3C-carborundum (F-43m, no. 216), Cl interstitial defect (Cl_i) / HSE06 / shortest Cl–C bond length, q = +1: 1.66 Å / shortest Cl–C bond length, q = 0: 1.67 Å
WSe2 (3 layers, stacked AbA BcB CaC), notation starts at the bottom, capitals mark anions, subject to a perpendicular field D/ε0, positive when directed upward, structure kept fixed / LDA (remark: not checked against measurements) / perpendicular electronic 2D polarizability α2D/ε_0 (slope of potential step vs. external field): 16.87 Å
a free-standing (110) film of 5 cation layers cut from cubic (Fm-3m) ZrO2, bare, held to its symmetry / r²SCAN+rVV10 (remark: not checked against measurements; keeps its phase only while its symmetry is held) / mean effective coordination number CN_eff for cation plane 1 from the top surface and its counterpart from the bottom surface: 5.8 / mean effective coordination number CN_eff for cation plane 2 from the top surface and its counterpart from the bottom surface: 7.8 / mean effective coordination number CN_eff for cation plane 3 from the top surface and its counterpart from the bottom surface: 8.0
the gas-phase dissociative ionization e⁻ + AgI → Ag⁺ + I + 2 e⁻ / B2GP-PLYP-D3(BJ)//ωB97X-D3(BJ) (remark: not checked against measurements; includes a large, rough spin-orbit shift) / 0 K thermochemical limit for the reaction: 9.93 eV
nickel monosilicide (NiSi) (Pnma, no. 62), cobalt impurity atoms dissolved, chemical-potential range limited by precipitation of the pure elements or by vacancies forming spontaneously, without other compounds as competing phases / r2SCAN (remark: this method missed its lab check) / equilibrium activation energy for diffusion by the Ni vacancy mechanism, relative to its most stable site (Ni-rich limit): 4.71 eV / activation energy for Ni-vacancy-mediated diffusion at equilibrium under Si-rich conditions, referenced to the most stable site: 3.77 eV
Mo(110) with an adatom, reaction Mo(CO)* → Mo(CO)(g) at the added Mo atom (originally bonded to 4 Mo), cell area 1.75 nm² / r²SCAN+rVV10 (remark: not checked against measurements) / E_des of the etch product: 6.77 eV
polar orthorhombic (Pca21) HfO2 with La on 6.25% of the cation sites and compensating vacancies on 1.56% of the O sites, stress-free, one quasi-random Hf30La2O63 cell, uniform polarization reversal with oxygen crossing the cation planes, through Pbcm / r2SCAN (remark: not checked against measurements) / energy barrier for polarization reversal: 164.4 meV per formula unit / ΔE between final and initial polarization states, E_final − E_initial, with dopants kept on their original sites: 6.3 meV per formula unit / c-axis spontaneous polarization, half the polarization change on switching: 67.7 μC/cm2
the gas-phase dissociative ionization e⁻ + SnHBr3 → SnBr3 + H⁺ + 2 e⁻ / B2GP-PLYP-D3(BJ)//ωB97X-D3(BJ) (remark: not checked against measurements) / 0 K thermochemical limit for the reaction: 16.28 eV
gas-phase dissociative electron attachment e⁻ + SMe → CH3⁻ + S, parent molecule: methanethiyl radical / B2GP-PLYP-D3(BJ)//ωB97X-D3(BJ) (remark: not checked against measurements) / 0 K thermochemical limit for the reaction: 3.05 eV
gaseous MnMe2, name: dimethylmanganese / r²SCAN-D4//ωB97X-D3(BJ) / vertical IE: 8.31 eV
Br-adsorbed Al(110) (θ = 4.4 Br/nm², initially adsorbate-free surface), reaction 1/2 Br2(g) → Br(surface), cell area 0.90 nm² / r²SCAN+rVV10 (remark: this method missed its lab check) / mean ΔE_rxn from zero up to this coverage: -2.18 eV / mean reaction energy between 2.2 nm⁻² and this coverage: -2.17 eV
F_O in a-Ga2O3, O site originally coordinated by three Ga atoms at 1.82, 1.91 and 1.95 Å / HSE06 (remark: a learned potential made the glass; not checked against measurements; one site in one model) / energy of the oxygen vacancy filling reaction with half a molecule of F2 (defect charge 0 unfilled and +1 filled, Fermi level at the conduction band minimum, negative if favoured): -4.03 eV / energy of the oxygen vacancy filling reaction with half a molecule of F2 (defect charge +2 unfilled and +1 filled, Fermi level at the conduction band minimum, negative if favoured): -5.00 eV
TiCpCl2 adsorbed on Si-terminated C49-TiSi2(021) (axes a < c < b) / RPBE//rev-vdW-DF2 (remark: the same calculation in rev-vdW-DF2 missed its lab check; the surface itself rearranges) / formation energy (reference phases: Ti(s), CH4(g), HCl(g), H2(g)): 2.66 eV
amorphous In-Ga-Zn oxide (In:Ga:Zn = 3:2:1), O atom (neighbours Ga at 1.84 Å (which has 4 O), Ga at 2.10 Å (5 O), In at 2.26 Å (5 O), In at 2.43 Å (6 O); 3.83 Å from the defect) at an O vacancy holding one H (charge +1; as H on metal; the missing O was bonded to 2 In and 1 Zn; nearest metals In at 1.9 Å, Zn at 2.3 Å, In at 2.6 Å, Ga at 2.9 Å and Ga at 3.3 Å) / HSE06 on r²SCAN geometries (remark: such values missed their lab check; a learned potential made the glass; includes a lasting rearrangement of the glass) / electric quadrupole coupling constant C_Q of the O-17 nucleus: 1.66 MHz / quadrupolar asymmetry: 0.61
O-site N dopant in amorphous InGaZnO (In/Ga/Zn = 4/1/1), where the removed O had bonds to Ga (1.98 Å), Zn (2.05 Å) and In (2.11 and 2.21 Å) / HSE06 (remark: a learned potential made the glass; not checked against measurements, and a related check on crystals missed; the RPA puts such levels lower in energy; one site in one model; may include the glass's own relaxation; includes a lasting rearrangement of the glass) / (+1/-1) transition level below the conduction band: 0.54 eV
amorphous Si3N4 with 4.3×10¹⁴ cm⁻² NH2 and 4.3×10¹⁴ cm⁻² NH, reaction [C5H7O2]* + Ru(EtCp)2 → EtCp* + [C5H7O2]Ru(EtCp) (Ru(EtCp)2 = bis(ethylcyclopentadienyl)ruthenium) at a full inhibitor layer of acetylacetone (enol) (bound by Hacac + NH2* → C5H7O2* + NH3; 3.4 per nm²), less one molecule per cell,, supercell area of 1.16 nm² / HSE06-D3(BJ)//r²SCAN+rVV10 (remark: not checked against measurements; from a constrained structure, not a true saddle; its edge-sharing tetrahedra may be unusually reactive; one patch of a glass that a learned potential made; the slab has a lower form) / ETS relative to the separated reactants: 6.14 eV / barrier height measured from the adsorbed state: 6.99 eV